Computed values

SevenNet-l3i5 (machine-learned potential) gives Cs2ScInO4 (P2/m, #10) an atomic volume of 17 A^3/atom. r2SCAN gives the (010) facet of Ag3GaAl2 (Pmmn, #59) (4.4 Å thick film) (remark: doubtful) a work function Φ of 4.4 eV. PBEsol gives Cs2LiCdF6 (Fm-3m) a shear modulus (VRH average) of 12.48 GPa, a Young's modulus E in the Hill approximation of 33.88 GPa, a single-crystal elastic constant C11 of 45.89 GPa, a single-crystal elastic constant C12 of 36.46 GPa, a single-crystal elastic constant C44 of 23.37 GPa and a highest Γ-point phonon frequency of the simulation cell of 337.3 1/cm. HSE06 predicts that Ca3Ir2Zn3 (Cmcm, #63) (remark: doubtful: it includes the strain energy of another functional's geometry) has an enthalpy of formation of -0.4 eV/atom. HSE06 predicts that a Ga_In^{0} center in In2Ga3P5 (C2, #5) (30-site supercell) has a theoretical width of the largest electronic gap close to E_F of 2.079 eV and a theoretical energy gap between occupied and unoccupied states of 2.079 eV. Experiment gives Ga0.6In0.4P (alloy, F-43m) a band gap of 1.85 eV (approximate, 30-35 nm film made by In ion implantation into GaP(111) and annealing). r2SCAN+D3(BJ) gives MgLa3Al2 (P-3m1) a DOS within ~0.4 eV of E_F of 0.676 states/eV per atom. r2SCAN gives La2W2O9 (P-1, #2) an enthalpy of formation of -3.0 eV/atom. Experimentally, it has a formation enthalpy of -3707 kJ/mol. r2SCAN predicts that a Sb_Si center (site 2 of 2) in BaSrMg2Si2 (P4mm, #99) (1 of 16 replaced) has a substitutional energy of -1.2 eV. r2SCAN+SOC predicts that a Na_Ti center in Ti2Ag (I4/mmm, #139) (1 of 18 replaced) (remark: doubtful: it includes the strain energy of another functional's geometry) has a substitutional energy of 2.2 eV. HSE06 gives a V_Pt^{0} center (next to 3 Al, 4 Pt, 3 Sc and 1 Y) in YScPt4Al2 (P-6m2, #187) (32-site supercell) a DOS within ~0.4 eV of E_F of 0.436 states/eV per atom. PBEsol gives a Na_Sr center in SrHgSn (Cmc21, #36) (1 of 8 replaced) a DOS within ~0.4 eV of E_F of 0.186 states/eV per atom. SevenNet-0 (machine-learned potential) predicts that Zr5NiPt2 (P-4m2, #115) (remark: doubtful: the cell and its end members may not have kept one structure) has a mixing energy relative to Zr5Pt3 and Zr5Ni3 in the P-4m2 structure of -23.14 meV/atom. r2SCAN-L gives an Ir_Cu^{0} center in IrCu2Al3 (P4/mmm, #123) (24-site supercell) a DOS within ~0.4 eV of E_F of 0.291 states/eV per atom. rev-vdW-DF2 gives a two-dimensional structure of tetragonal bismuth oxychloride (P4/nmm, #129) (number of layers: 1) a CBM effective mass of 0.28 m_e. PBEsol+DMFT predicts that Mn3Ni (I4/mmm, #139) has a highest long-lived on-site d-electron moment in the paramagnetic (PM) phase of 1.058 Bohr magnetons, an instantaneous d-shell moment (maximum over sites) of 2.314 Bohr magnetons and a mass enhancement m*/m of 2.176. r2SCAN+D3(BJ) predicts that an O_i^{0} center in LaGeI (P-3m1, #164) (24-atom supercell, elemental reference states) has an energy of formation of -4.2 eV.